| Compound | Symmetry | System | Method | Calculated direct band gap [eV] | experiment |
|---|---|---|---|---|---|
| ZnSe | F-43m | on the lattice of ZnS | RPBE | 1.807 | unstrained ZnSe (wurtzite, P63mc): band gap = 2.8 eV (300 K, direct) |
| InAl$_{2}$P$_{2}$N | No. 119 | - | HSE06@PBE | 1.167 | - |
| B$_{2}$AlP$_{2}$Sb | No. 156 | - | LDA | 0.680 | - |
| rock-salt CaS | Fm-3m | +1.2% uniaxial strain along [001] | HSE06@PBE | 4.401 | unstrained CaS (NaCl type, Fm-3m): smallest direct gap = 5.34 eV (single crystal, 2 K, direct gap at X point) |
| wurtzite ZnS | - | - | PBEsol | 2.155 | band gap = 3.91 eV (2H, 2 K, gap at Gamma) |
| rock-salt ZnO | No. 225 | - | LDA | 2.318 | ZnO (P63mc): band gap = 3.2 eV (bulk) |
| RbLaSe$_{2}$ | No. 166 | - | LAK | 3.066 | - |
| rock-salt NaBr | No. 225 | ε$_{biax}$ = +3% in the (111) plane | PBEsol+D3(BJ) | 3.989 | unstrained NaBr (Fm-3m): band gap = 7.7 eV (single crystal) |